{"compound": "Fe2Ga2S5", "space_group": "P63/mmc", "system": "sheet, 1 layer", "method": "HISS", "remark": "not the ground state", "largest atomic spin magnetic moment [μB]": 3.652}
{"compound": "Ca2MnI6", "space_group": "P-31m", "system": "sheet, 2 layers", "method": "SOGGA", "largest atomic spin magnetic moment [μB]": 4.374}
{"compound": "RbKNaCuF6", "space_group": "F-43m", "method": "PBEsol+U", "largest atomic spin magnetic moment [μB]": 1.157}
{"compound": "orthorhombic BaSi2", "space_group": "#62", "system": "substitutional molybdenum impurity at the silicon site (Mo_{Si}) (site 1 of 3), 1/16 substitution", "method": "PBEsol+SOC", "largest atomic spin magnetic moment [μB]": 1.086, "magnitude of the largest atomic orbital magnetic moment [μB]": 0.006}
{"compound": "NaLiH2S2", "space_group": "C2", "system": "As substituting for S, 1 in 8", "method": "GGA-PBEsol", "remark": "doubtful: the result may have an error that comes from the set-up or the analysis", "largest atomic spin magnetic moment [μB]": 0.100}
{"compound": "MnCo3Ga2", "space_group": "Cmmm", "system": "(010) surface, 17.8 Å film", "method": "HSE", "largest atomic spin magnetic moment [μB]": 3.584}
{"compound": "monoclinic FeF2(110)", "space_group": "#12", "system": "9.2 Å thick film", "method": "HSE", "remark": "not the ground state", "largest atomic spin magnetic moment [μB]": 3.598}
{"compound": "orthorhombic In2Ga5As6Sb", "space_group": "#44", "system": "neutral gallium on the arsenic site (Ga_{As}) (site 4 of 6), supercell of 28 atoms", "method": "GGA-PBEsol", "largest atomic spin magnetic moment [μB]": 0.014}
{"compound": "triclinic PVS4", "space_group": "#2", "method": "HISS", "largest atomic spin magnetic moment [μB]": 1.706}
{"compound": "trigonal CoSb2O6(10-10)", "space_group": "#162", "system": "9.0 Å thick film", "method": "r²SCAN", "remark": "not the ground state", "largest atomic spin magnetic moment [μB]": 2.736}
{"compound": "CsGdCdSe3", "space_group": "Cmcm", "method": "PBEsol+SOC", "remark": "doubtful", "largest atomic spin magnetic moment [μB]": 6.715, "magnitude of the largest atomic orbital magnetic moment [μB]": 0.046}
{"compound": "tetragonal NiNbO4(110)", "space_group": "#109", "system": "9.3 Å thick film", "method": "HISS", "largest atomic spin magnetic moment [μB]": 1.034}
{"compound": "orthorhombic LuFeO3(100)", "system": "8.3 Å thick film", "method": "r²SCAN+rVV10", "largest atomic spin magnetic moment [μB]": 4.046}
{"compound": "α-Ga2O3", "system": "substitutional rhenium impurity at the gallium site (Re_{Ga}), 1/16 substitution", "method": "r²SCAN", "remark": "doubtful: differences from other cells or methods may come from unequal k-meshes, smearings or other settings", "largest atomic spin magnetic moment [μB]": 1.274}
{"compound": "cubic Ba2CaMnO6", "space_group": "#225", "method": "HSEsol", "largest atomic spin magnetic moment [μB]": 2.310}
{"compound": "Bi2Sb2S3Se3", "system": "Si substituting for Sb (6-fold site) in a sheet, 1 in 12", "method": "GGA-PBEsol", "largest atomic spin magnetic moment [μB]": 0.039}
{"compound": "monoclinic Sn3O4", "space_group": "#14", "system": "substitutional tantalum impurity at the tin site (Ta_{Sn}) (3-fold site), 1/12 substitution", "method": "HISS", "remark": "doubtful: differences from other cells or methods may come from unequal k-meshes, smearings or other settings", "largest atomic spin magnetic moment [μB]": 0.265}
{"compound": "Mn2ZnO6", "space_group": "P-31m", "system": "(11-20) surface, 9.6 Å film", "method": "r²SCAN", "largest atomic spin magnetic moment [μB]": 2.451}
{"compound": "inverse trirutile Cr2WO6", "method": "LDA+U", "remark": "not the ground state", "largest atomic spin magnetic moment [μB]": 2.869, "experiment": "ordered moment 2.14 μB (for Cr, 4.2 K)"}
{"compound": "triclinic MnBiVO5", "space_group": "#1", "method": "r²SCAN+rVV10", "largest atomic spin magnetic moment [μB]": 4.307}
{"compound": "rhombohedral Y2MnSe3S", "space_group": "#166", "method": "HSE", "largest atomic spin magnetic moment [μB]": 4.475}
{"compound": "triclinic Mg2CuAs2O8", "space_group": "#2", "method": "r²SCAN+D3(BJ)-ATM", "largest atomic spin magnetic moment [μB]": 0.701}
{"compound": "orthorhombic W2TiVO8", "space_group": "#25", "system": "neutral interstitial vanadium, supercell of 24 atoms", "method": "r²SCAN", "largest atomic spin magnetic moment [μB]": 2.341}
{"compound": "orthorhombic Sr4RuGaO8", "space_group": "#65", "method": "DFT-LDA", "remark": "not the ground state", "largest atomic spin magnetic moment [μB]": 1.390}
{"compound": "monoclinic Li3SbNi2O6(010)", "space_group": "#12", "system": "13.4 Å thick film", "method": "GGA-PBEsol", "largest atomic spin magnetic moment [μB]": 1.554}
{"compound": "wolframite InNbO4", "system": "substitutional silver impurity at the indium site (Ag_{In}), Ag doping level: 25%", "method": "TASK", "largest atomic spin magnetic moment [μB]": 0.784}
{"compound": "trigonal CdCo2F6(10-10)", "space_group": "#162", "system": "4.5 Å thick film", "method": "GGA-PBEsol", "largest atomic spin magnetic moment [μB]": 2.440}
{"compound": "trigonal BaSr2Fe2SnO9", "space_group": "#164", "method": "rMS-RPBEl", "largest atomic spin magnetic moment [μB]": 3.359}
{"compound": "rhombohedral KVS2O8", "space_group": "#148", "method": "r²SCAN", "largest atomic spin magnetic moment [μB]": 1.675}
{"compound": "Mn2HfWO8", "space_group": "Cmmm", "system": "(010) surface, 10.5 Å film", "method": "HSE", "remark": "not the ground state", "largest atomic spin magnetic moment [μB]": 3.531}
{"compound": "trigonal CoNiCu4(11-20)", "space_group": "#156", "system": "3.7 Å thick film", "method": "HSE", "remark": "doubtful: the result may have an error that comes from the set-up or the analysis", "largest atomic spin magnetic moment [μB]": 2.154}
{"compound": "Cs2K2OsO4", "space_group": "C2/m", "system": "(010) surface, 6.4 Å film", "method": "HSE", "largest atomic spin magnetic moment [μB]": 0.926}